DFT results

Task: estimate the scalar-relativistic ωB97M-V result for an isolated system of one neutral zinc atom and one neutral osmium atom (collision treated classically, repulsive wall only, lowest state found, as a function of relative translational energy) (remark: not checked against measurements).
Answer: diffusion cross-section Q⁽¹⁾ at E = 100 eV 4.41 Å², diffusion cross-section Q⁽¹⁾ at E = 300 eV 2.83 Å², diffusion cross-section Q⁽¹⁾ at E = 1000 eV 1.63 Å² and diffusion cross-section Q⁽¹⁾ at E = 3000 eV 0.923 Å²

Task: estimate the r²SCAN ΔSCF on r²SCAN+rVV10 geometries result for a C atom (in C8H10O2Ru; bonded to O and Ru; C-O 1.19 Å, C-Ru 1.80 Å) of the adsorbed product of the step Ru(dmbd)(CO)3 → Ru(dmbd)(CO)2* + CO* (dmbd = 2,3-dimethylbutadiene) on bare TiN (100) substrate (surface concentration Γ = 0.86 nm⁻²) (remark: not checked against measurements; the product may have lower forms).
Answer: C 1s XPS chemical shift vs. C bonded to O and Ru in the free Ru(dmbd)(CO)3 molecule, corrected by adding the bare surface's work function -3.92 eV, initial-state part of the C 1s shift (relative to C bonded to O and Ru in gaseous Ru(dmbd)(CO)3, after adding the adsorbate-free surface's work function) -1.26 eV and final-state (screening) part of the C 1s shift (relative to C bonded to O and Ru in gaseous Ru(dmbd)(CO)3, after adding the adsorbate-free surface's work function) -2.66 eV

Q: What does HSE06 ΔSCF on r²SCAN+rVV10 geometries give for an O atom (in C4H12HfO4; bonded to C and Hf, and to Si of the surface) of reacted Hf(OMe)4 (inserted into a surface Ge-Si bond) on hydrogen-passivated Si0.5Ge0.5(100)-2×1 surface (one H on each dimer atom) (surface concentration Γ = 0.82 nm⁻²) (remark: not checked against measurements; one random arrangement of the alloy; other products may be lower)?
A: The O 1s core-level shift (CLS) from the O with bonded neighbors C and Hf in an isolated Hf(OMe)4 molecule is 0.76 eV.

Q: What does r²SCAN+rVV10 give for single Ga atom on freestanding 1T-PtS2 monolayer with one S vacancy in the top S layer (relaxed adsorption geometry, approach from above)?
A: The Bader charge on the Ga atom is 0.53 e, the Hirshfeld spin population of Ga, N↑ − N↓ is 0.04 μB, the M_tot is 1 μB and the shortest Ga–Pt interatomic distance is 2.79 Å.

Task: estimate the r²SCAN+rVV10 result for the etch step (*O)TiF3 + HF(g) → *OH + TiF4(g) (HF breaking the last Ti-O back bond; once the site has reacted with 2 HF; Ti in place of the reacting Si atom; the site also has a dative bond to *OH) on α-cristobalite SiO2(101) slab terminated by 4.9 single Si–OH groups per nm² of surface (1.63 nm² supercell) (remark: not checked against measurements).
Answer: adsorption energy E_ads before reaction (negative = exothermic) -0.58 eV, net energy change from isolated reactants to isolated products 0.46 eV, overall reaction energy at the best site identified (reactants and products both separated) 0.28 eV and ΔE (separated reactants → adsorbed products) -0.21 eV

Task: estimate the B2GP-PLYP-D3(BJ)//ωB97X-D3(BJ) result for the gas-phase dissociation GeH3Me → GeH3 + CH3 (remark: not checked against measurements).
Answer: dissociation energy at 0 K 3.28 eV

Q: What does HISS give for O-vacancy defect in low-density a-InGaZnO4 (4.75 g cm⁻³) (structure 2, 168 atoms per cell, EF = EC, μ = ½E(O2)) (remark: a learned potential made the glass; not checked against measurements)?
A: The minimum formation energy among the sites for charge +2 is 4.18 eV and the minimum formation energy among the sites for charge 0 is 2.87 eV.

Q: What does ωB97M-V//ωB97X-D3(BJ) give for ion-pair production in the gas phase (e + RhOCl → RhO⁺ + Cl⁻ + e) (remark: not checked against measurements)?
A: The thermodynamic threshold (T = 0 K) is 8.23 eV.

Q: What does ωB97M-V//ωB97X-D3(BJ) give for gaseous TaCl (name: tantalum monochloride) (remark: not checked against measurements; not a one-electron transition, so may not be a spectrum's first strong band)?
A: The anion VDE is 1.33 eV.

Task: estimate the HSE06-D3(BJ)//r²SCAN+rVV10 result for the reaction O-[C4H12NSi]* + HfCl4 → O-HfCl3* + [C4H12NSi]Cl* at a full inhibitor layer of bis(dimethylamino)dimethylsilane (bound by SiMe2(NMe2)2 + H* → SiC4H12N* + C2H7N; 2.0 per nm²), less one molecule per cell, on amorphous TiO2 with 4.1 OH per nm² (1.46 nm² cell) (remark: not checked against measurements; a higher saddle may lie on the way; one patch of a glass that a learned potential made).
Answer: TS energy relative to separated reactants -0.39 eV and Ea from the adsorbed state 1.66 eV

Q: What does PBE0-D3(BJ)//ωB97X-D3(BJ) give for the gas-phase dissociation PhCOOH → C7H5O2 (SMILES [O]C(=O)c1ccccc1) + H (parent molecule: benzoic acid) (remark: not checked against measurements)?
A: The dissociation energy at 0 K is 4.43 eV.

Q: What does HSE06 on r²SCAN geometries give for InAs (F-43m) with Mg on 3.7% of the In sites (6.6×10²⁰ cm⁻³) (periodic array of neutral dopants, at the undoped r2SCAN+rVV10 lattice, no spin-orbit coupling) (remark: this method missed its lab check)?
A: The calculated energy gap change due to doping, between the band edges of host character is 0.049 eV.

Task: estimate the harmonic transition-state theory on r²SCAN+rVV10//rev-vdW-DF2 result for the reaction Mo(C6H6)2* + O* → Mo(C6H6)* + cyclo[CH(O)CHCHCHCHCH]* on Mo(321) (remark: the same calculation in rev-vdW-DF2 missed its lab check on barriers; a much lower path may exist; only an estimate, as no saddle converged).
Answer: log10 k_fwd (s⁻¹ per site, unit coverages) at 200 °C -9.5, log10 k_fwd (s⁻¹ per site, unit coverages) at 300 °C -5.5, log10 k_fwd (s⁻¹ per site, unit coverages) at 400 °C -2.7 and common logarithm of the rate constant of the back reaction in s⁻¹ per site, at 300 °C and unit coverages -1.2

Task: estimate the PBEsol + Landauer transport result for the bcc Mo(110) / about 7 Å of melt-quenched MoO2 / hcp Ru(0001) junction (the lowest in energy of 3 small samples, listed from the bottom up, matched at 14:15 surface cells, strained by up to 1.4%, each crystal's close-packed rows turned from the last one's by 11°) (remark: the same calculation in r2SCAN missed its lab check on sharp joins of pure metals; a learned potential made the glass; the film has reacted with the leads; its magnetic state is unsure).
Answer: resistance-area product 4.92 fΩ m², mean electron reflectivity seen from the lower Mo 85.4 %, mean electron reflection probability for incidence from the upper Ru 89.3 % and Landauer conductance per unit area 0.1777 ×10¹⁵ S/m²

Q: What does r²SCAN+rVV10 give for the reaction RuO4 → RuO3* + O* at a full inhibitor layer of methanethiol (bound by MeSH → CH3S* + ½ H2; 6.1 per nm²), less one molecule per cell, on bare Cu(111) slab (1.48 nm² surface unit cell) (remark: an unconfirmed saddle; the inhibitors move aside, over an unknown barrier)?
A: The reacting Ru···O separation at the transition state is 2.12 Å, the reacting Ru···Cu separation at the transition state is 2.64 Å and the reacting O···Cu separation at the transition state is 2.02 Å.

Task: estimate the DD-r²SCAN result for a Fe(i) center in 4H-SiC (spin-polarized, total moment 1 μB at charge state -1 and 0 μB at charge state -2).
Answer: (-/2-) double acceptor level above the valence band 3.09 eV and (-/2-) double acceptor level below the conduction band 0.41 eV

Q: What does CCSD(T)//PBE0-D3(BJ) give for the gas-phase reaction AlCpMe2 → AlMe2 + Cp (remark: not checked against measurements)?
A: The BDE at 298 K is 333.9 kJ mol⁻¹.

Task: estimate the r²SCAN-D4//ωB97X-D3(BJ) result for the gas-phase bond fission of VBr4 yielding VBr3 + Br (remark: not checked against measurements).
Answer: dissociation energy at 0 K 2.88 eV

Q: What does transition-state theory on rev-vdW-DF2//r²SCAN+rVV10 give for the reaction N-[C4H8O]* + Ru(EtCp)2 → N-Ru(EtCp)* + [C4H8O]EtCp* (Ru(EtCp)2 = bis(ethylcyclopentadienyl)ruthenium) at a full inhibitor layer of butanal (bound by butanal → C4H8O*; 0.9 per nm²) on amorphous Si3N4 with 4.3 NH2 and 4.3 NH per nm² (1.16 nm² cell, gas at 10 Pa) (remark: not checked against measurements; a structure isn't fully relaxed; from a constrained structure, not a true saddle; its edge-sharing tetrahedra may be unusually reactive; one patch of a glass that a learned potential made; the final products' energy is unknown; the slab has a lower form; with estimated vibrations)?
A: The log10(r_net / s⁻¹) per site at 150 °C, competing reactions neglected is -57.4, the log10(r_net / s⁻¹) per site at 250 °C, competing reactions neglected is -46.7 and the log10(r_net / s⁻¹) per site at 350 °C, competing reactions neglected is -39.5.

Task: estimate the r²SCAN-D4//ωB97X-D3(BJ) result for gaseous HfH(NMe2) (name: (dimethylamido)hydridohafnium) (remark: the spin-orbit correction may lower a closed shell slightly too much).
Answer: singlet–triplet splitting ΔEST (triplet minus singlet, no ZPE) 0.27 eV

Q: What does optB88-vdW//r²SCAN+rVV10 give for the reaction HfCpCl3 → Hf(C5H5)Cl2* + Cl* (HfCpCl3 = trichloro(cyclopentadienyl)hafnium) at a full inhibitor layer of acetylacetone (enol) (bound by Hacac → C5H7O2* + ½ H2; 2.5 per nm²) on bare Ru(0001) slab (1.57 nm² surface unit cell) (remark: not checked against measurements; the inhibitors move aside, over an unknown barrier; the top may be a constrained point on the way into the layer)?
A: The TS energy relative to separated reactants is 0.34 eV and the change in transition-state energy due to the inhibitor (inhibited − uninhibited, most favorable site on each) is 2.63 eV.

Q: What does HSE06 on r²SCAN geometries give for an O atom (bonded to 1 In and 2 Ga at 1.86 to 2.19 Å) (the higher in coupling of 2 such) in amorphous In-Ga-Zn oxide (In:Ga:Zn = 2:1:1) (defect-free, quenched sample 6) (remark: such values missed their lab check; a learned potential made the glass)?
A: The nuclear quadrupole coupling constant C_Q of ¹⁷O is 5.91 MHz.

Q: What does r²SCAN with HSE06 band edges give for As-site Br in B3 AlAs (best-case growth conditions for incorporation, μ_Br = -1.67 eV and μ_As = -1.25 eV with the elemental standard states as zero) (remark: not checked against measurements)?
A: The defect formation energy at the valence band maximum (q = +2) is -0.32 eV, the defect formation energy at the valence band maximum (q = +1) is 1.26 eV, the defect formation energy at the valence band maximum (q = 0) is 3.11 eV, the defect formation energy at the valence band maximum (q = -1) is 5.44 eV, the defect formation energy at the valence band maximum (q = -2) is 7.84 eV and the defect formation energy E^f for a mid-gap Fermi level is 1.77 eV.

Task: estimate the r²SCAN+rVV10 result for the SiI4 adsorption complex on clean Rh(111) (coverage 1.01 per nm², reacted: split into SiI (on Rh) and 3 × I (on Rh), 3 I-Si bonds opened).
Answer: shortest bond from adsorbate I to surface Rh 2.64 Å and shortest bond from adsorbate Si to surface Rh 2.27 Å

Task: estimate the a collision-limit estimate on r²SCAN-D4//PBE0-D3(BJ) result for the gas-phase reaction YCl2(NiPr2) → YCl2 + NiPr2 (remark: not checked against measurements).
Answer: upper-limit estimate of log10(k∞ / s⁻¹) at T = 200 °C -20.3, upper-limit estimate of log10(k∞ / s⁻¹) at T = 300 °C -13.3 and upper-limit estimate of log10(k∞ / s⁻¹) at T = 400 °C -8.4

Task: estimate the r²SCAN+rVV10 result for a Ti(Ga) center in cubic GaSb.
Answer: minimum Ti–Sb interatomic distance in charge state +1 2.69 Å, distance of the Ti atom from the lattice site, charge +1 0.15 Å, minimum Ti–Sb interatomic distance in charge state 0 2.70 Å, distance of the Ti atom from the lattice site, charge 0 0.17 Å, minimum Ti–Sb interatomic distance in charge state -1 2.69 Å and distance of the Ti atom from the lattice site, charge -1 0.06 Å

Q: What does HSE06 on r²SCAN geometries give for a Zn atom (bonded to 4 O at 1.94 to 2.00 Å) in amorphous mixed oxide of indium, gallium and zinc in the atomic proportions 5:1:3 (undefected host, quenched structure no. 3) (remark: such values missed their lab check; a learned potential made the glass)?
A: The ⁶⁷Zn quadrupolar coupling constant C_Q is 12.6 MHz.

Task: estimate the HSE06 result for F on O's site in amorphous In-Zn oxide (In:Zn = 1:1) (at an O site originally bonded to Zn at 1.92 Å, Zn at 1.96 Å, Zn at 2.04 Å, In at 2.21 Å, Fermi level at the conduction band minimum, against ½F2 and ½O2) (remark: a learned potential made the glass; not checked against measurements; one site in one model; includes a lasting rearrangement of the glass).
Answer: formation energy at charge +1 -1.74 eV

Task: estimate the B2GP-PLYP-D3(BJ)//ωB97X-D3(BJ) result for the gas-phase dissociation SeCl(OEt) → SeCl + OEt (remark: not checked against measurements; a structure keeps a stray imaginary mode).
Answer: dissociation energy at 0 K 2.34 eV

Task: estimate the r²SCAN+rVV10//rev-vdW-DF2 result for CH3CH(CH)OH(ads) → CH3CH(C)OH(ads) + H(ads) on the Co(0001) surface (remark: the same calculation in rev-vdW-DF2 missed its lab check).
Answer: activation energy from the adsorbed reactant 0.48 eV

Q: What does ωB97M-V//ωB97X-D3(BJ) give for gaseous ScBr (name: scandium monobromide) (remark: not checked against measurements; a ground state's spin is unsure)?
A: The ionization energy without geometry relaxation is 6.42 eV, the adiabatic ionisation potential (AIP) is 6.37 eV, the E(neutral) − E(anion) with both at the neutral equilibrium geometry is 1.19 eV and the adiabatic electron affinity (EA_a) is 1.25 eV.

Task: estimate the r²SCAN result for β-Ga2O3 (C2/m) with Al on 2.5% of the Ga sites (9.5×10²⁰ cm⁻³) (periodic array of neutral dopants, site beside 6 O, at the undoped r2SCAN lattice, site symmetry m, no spin-orbit coupling) (remark: not checked against measurements; another form is close in energy, and other methods may prefer it).
Answer: impurity scattering potential for electrons (rms matrix element times cell volume) at q = 0.67 Å⁻¹ and 1.19 eV from the conduction band edge 25 eV Å³